Computed values

CrW2 [I4/mmm, tetragonal], (001) surface plane, 13.7 Å thick layer | HSEsol | density of states N(E) averaged over approximately EF ± 0.2 eV 0.627 states/eV per atom
Ti4MgN5 [Immm, orthorhombic], (010) surface plane, 4.2 Å thick layer | r2SCAN | density of states N(E) averaged over approximately EF ± 0.2 eV 0.299 states/eV per atom